- MgSc₂WTe₆ in C2/m: r2SCAN+rVV10 (remark: the magnetic order is undecided) largest atomic moment 1.53 μB, magnetisation 0.08 T
- Ra₂MoO₄ in Pnma: r2SCAN+U largest atomic moment 0.87 μB, magnetisation 0.00 T, lead of parallel spins over the best other order -4 meV per magnetic atom
- WMn₅Al₂ in P4/mmm: r2SCAN meta-GGA largest atomic moment 3.80 μB, magnetisation 0.00 T, size of the spin polarisation at Fermi level 0.00 %, lead of parallel spins over the best other order -117 meV per magnetic atom
- Cu₂FeGa₃O₈ in C2/m: r2SCAN+U largest atomic moment 4.01 μB, magnetisation 0.00 T, lead of parallel spins over the best other order -6.6 meV per magnetic atom
- Cu₂RuO₆ in P321: r2SCAN meta-GGA largest atomic moment 0.74 μB, magnetisation 0.07 T, size of the spin polarisation at Fermi level 3 %
- ZrFe₅Ge in Pmn2₁: r2SCAN meta-GGA largest atomic moment 2.80 μB, magnetisation 1.45 T, size of the spin polarisation at Fermi level 26 %, lead of parallel spins over the best other order 24 meV per magnetic atom
- SrNbWO₆ in P4mm: r2SCAN meta-GGA (remark: the magnetic order is undecided) largest atomic moment 0.17 μB, magnetisation 0.00 T, size of the spin polarisation at Fermi level 0.00 %, lead of parallel spins over the best other order -7 meV per magnetic atom
- BiFe₃O₆ in P6₃/mcm: r2SCAN+U+rVV10 largest atomic moment 3.88 μB, magnetisation 0.00 T, lead of parallel spins over the best other order -74 meV per magnetic atom